Computed values

compound & system & theory & remark & second-order elastic constant C44 [GPa] & second-order elastic constant C55 [GPa] & second-order elastic constant C66 [GPa] \\
\hline
polar o-ZrO₂ with 6.25% of the cations replaced by Gd and 1.56% of the O sites left vacant as compensation & stress-free, one quasi-random Zr30Gd2O63 cell, single domain, axis 1 the long one and 3 along the polarization as counted from fluorite & r²SCAN+rVV10 & not checked against measurements & 75 & 76 & 110 \\